1. an isolated pair of neutral Y and Ag atoms, lowest electronic state found, spin-unrestricted: scalar-relativistic r2SCAN expectation value of S² (0.7 Å apart) 2.11, expectation value of S² (0.8 Å apart) 2.03, expectation value of S² (0.9 Å apart) 2.03, expectation value of S² (1 Å apart) 2.02, expectation value of S² (1.1 Å apart) 2.02, expectation value of S² (1.2 Å apart) 2.02
2. an isolated pair of neutral He atoms, lowest electronic state found, spin-unrestricted: scalar-relativistic r2SCAN expectation value of S² (0.05 Å apart) 0.00, expectation value of S² (0.07 Å apart) 0.09, expectation value of S² (0.1 Å apart) 0.24, expectation value of S² (0.125 Å apart) 0.35, expectation value of S² (0.15 Å apart) 0.47, expectation value of S² (0.2 Å apart) 0.72
3. an isolated pair of neutral W and Au atoms, lowest electronic state found, spin-unrestricted: scalar-relativistic r2SCAN expectation value of S² (0.45 Å apart) 0.75, expectation value of S² (0.5 Å apart) 3.76, expectation value of S² (0.6 Å apart) 3.76, expectation value of S² (0.7 Å apart) 8.76, expectation value of S² (0.8 Å apart) 8.76, expectation value of S² (0.9 Å apart) 8.76
4. isolated neutral Li–Al atom pair, spin-polarized (unrestricted), lowest state found: scalar-relativistic r2SCAN expectation value of S² (1.2 Å apart) 2.09, expectation value of S² (1.3 Å apart) 2.09, expectation value of S² (1.4 Å apart) 2.08, expectation value of S² (1.5 Å apart) 2.07, expectation value of S² (1.6 Å apart) 2.06, expectation value of S² (1.8 Å apart) 2.04
5. an isolated pair of neutral Au and Hg atoms, lowest electronic state found, spin-unrestricted: scalar-relativistic r2SCAN expectation value of S² (0.45 Å apart) 1.75, expectation value of S² (0.5 Å apart) 0.75, expectation value of S² (0.6 Å apart) 0.76, expectation value of S² (0.7 Å apart) 0.76, expectation value of S² (0.8 Å apart) 0.76, expectation value of S² (0.9 Å apart) 0.75
6. isolated neutral H–Li atom pair, spin-polarized (unrestricted), lowest state found: scalar-relativistic r2SCAN expectation value of S² (0.25 Å apart) 0.64, expectation value of S² (0.3 Å apart) 0.75, expectation value of S² (0.35 Å apart) 0.80, expectation value of S² (0.4 Å apart) 0.75, expectation value of S² (0.45 Å apart) 0.48, expectation value of S² (0.5 Å apart) 0.00
7. isolated neutral Li–K atom pair, spin-polarized (unrestricted), lowest state found: scalar-relativistic r2SCAN expectation value of S² (2 Å apart) 0.00, expectation value of S² (2.2 Å apart) 0.00, expectation value of S² (2.4 Å apart) 0.00, expectation value of S² (2.6 Å apart) 0.00, expectation value of S² (2.8 Å apart) 0.00
8. isolated neutral Cl–Te atom pair, spin-polarized (unrestricted), lowest state found: scalar-relativistic r2SCAN expectation value of S² (2 Å apart) 0.76, expectation value of S² (2.2 Å apart) 0.76
9. an isolated pair of neutral Sc and Sb atoms, lowest electronic state found, spin-unrestricted: scalar-relativistic r2SCAN expectation value of S² (2 Å apart) 0.00, expectation value of S² (2.2 Å apart) 0.00, expectation value of S² (2.4 Å apart) 0.00
10. an isolated pair of neutral S and Cl atoms, lowest electronic state found, spin-unrestricted: scalar-relativistic r2SCAN expectation value of S² (1.6 Å apart) 0.76, expectation value of S² (1.8 Å apart) 0.76
11. isolated neutral N–Xe atom pair, spin-polarized (unrestricted), lowest state found: scalar-relativistic r2SCAN expectation value of S² (1.8 Å apart) 0.76, expectation value of S² (2 Å apart) 0.76, expectation value of S² (2.2 Å apart) 3.76, expectation value of S² (2.4 Å apart) 3.76, expectation value of S² (2.6 Å apart) 3.76, expectation value of S² (2.8 Å apart) 3.76
12. isolated neutral Kr–Rb atom pair, spin-polarized (unrestricted), lowest state found: scalar-relativistic r2SCAN expectation value of S² (2.2 Å apart) 0.75, expectation value of S² (2.4 Å apart) 0.75, expectation value of S² (2.6 Å apart) 0.75, expectation value of S² (2.8 Å apart) 0.75, expectation value of S² (3 Å apart) 0.75, expectation value of S² (3.25 Å apart) 0.75
13. isolated neutral C–Ca atom pair, spin-polarized (unrestricted), lowest state found: scalar-relativistic r2SCAN expectation value of S² (1.4 Å apart) 0.00, expectation value of S² (1.5 Å apart) 0.00, expectation value of S² (1.6 Å apart) 0.00, expectation value of S² (1.8 Å apart) 2.01, expectation value of S² (2 Å apart) 6.00
14. isolated neutral Ag–Sn atom pair, spin-polarized (unrestricted), lowest state found: scalar-relativistic r2SCAN expectation value of S² (1.4 Å apart) 3.76, expectation value of S² (1.5 Å apart) 3.76, expectation value of S² (1.6 Å apart) 3.76, expectation value of S² (1.8 Å apart) 0.76, expectation value of S² (2 Å apart) 0.76, expectation value of S² (2.2 Å apart) 0.76
15. isolated neutral N–Ga atom pair, spin-polarized (unrestricted), lowest state found: scalar-relativistic r2SCAN expectation value of S² (0.125 Å apart) 0.00, expectation value of S² (0.15 Å apart) 0.00, expectation value of S² (0.2 Å apart) 0.00, expectation value of S² (0.25 Å apart) 0.00, expectation value of S² (0.3 Å apart) 0.00, expectation value of S² (0.35 Å apart) 0.00
16. isolated neutral Ti–V atom pair, spin-polarized (unrestricted), lowest state found: scalar-relativistic r2SCAN expectation value of S² (1.1 Å apart) 0.75, expectation value of S² (1.2 Å apart) 0.75, expectation value of S² (1.3 Å apart) 0.75, expectation value of S² (1.4 Å apart) 1.76, expectation value of S² (1.5 Å apart) 3.76, expectation value of S² (1.6 Å apart) 3.77
17. an isolated pair of neutral Fe and Ir atoms, lowest electronic state found, spin-unrestricted: scalar-relativistic r2SCAN expectation value of S² (0.7 Å apart) 3.82, expectation value of S² (0.8 Å apart) 3.81, expectation value of S² (0.9 Å apart) 3.82, expectation value of S² (1 Å apart) 3.83, expectation value of S² (1.1 Å apart) 0.75, expectation value of S² (1.2 Å apart) 0.75
18. isolated neutral Li–Rh atom pair, spin-polarized (unrestricted), lowest state found: scalar-relativistic r2SCAN expectation value of S² (0.1 Å apart) 0.00, expectation value of S² (0.125 Å apart) 0.00, expectation value of S² (0.15 Å apart) 0.00, expectation value of S² (0.2 Å apart) 0.00, expectation value of S² (0.25 Å apart) 0.00, expectation value of S² (0.3 Å apart) 0.00
19. isolated neutral C–Na atom pair, spin-polarized (unrestricted), lowest state found: scalar-relativistic r2SCAN expectation value of S² (0.07 Å apart) 0.76, expectation value of S² (0.1 Å apart) 0.76, expectation value of S² (0.125 Å apart) 0.76, expectation value of S² (0.15 Å apart) 0.77, expectation value of S² (0.2 Å apart) 0.78, expectation value of S² (0.25 Å apart) 3.76
20. isolated neutral P–W atom pair, spin-polarized (unrestricted), lowest state found: scalar-relativistic r2SCAN expectation value of S² (0.6 Å apart) 0.76, expectation value of S² (0.7 Å apart) 0.76, expectation value of S² (0.8 Å apart) 0.76, expectation value of S² (0.9 Å apart) 0.76, expectation value of S² (1 Å apart) 0.76, expectation value of S² (1.1 Å apart) 0.79
21. an isolated pair of neutral Co atoms, lowest electronic state found, spin-unrestricted: scalar-relativistic r2SCAN expectation value of S² (2 Å apart) 12.12
22. an isolated pair of neutral O and I atoms, lowest electronic state found, spin-unrestricted: scalar-relativistic r2SCAN expectation value of S² (0.5 Å apart) 0.76, expectation value of S² (0.6 Å apart) 0.76, expectation value of S² (0.7 Å apart) 0.75, expectation value of S² (0.8 Å apart) 0.75, expectation value of S² (0.9 Å apart) 0.75, expectation value of S² (1 Å apart) 0.76
23. isolated neutral Cd–Lu atom pair, spin-polarized (unrestricted), lowest state found: scalar-relativistic r2SCAN expectation value of S² (0.9 Å apart) 3.77, expectation value of S² (1 Å apart) 3.77, expectation value of S² (1.1 Å apart) 3.77, expectation value of S² (1.2 Å apart) 3.77, expectation value of S² (1.3 Å apart) 3.75, expectation value of S² (1.4 Å apart) 3.75
24. isolated neutral Cu–Y atom pair, spin-polarized (unrestricted), lowest state found: scalar-relativistic r2SCAN expectation value of S² (2 Å apart) 2.01, expectation value of S² (2.2 Å apart) 0.71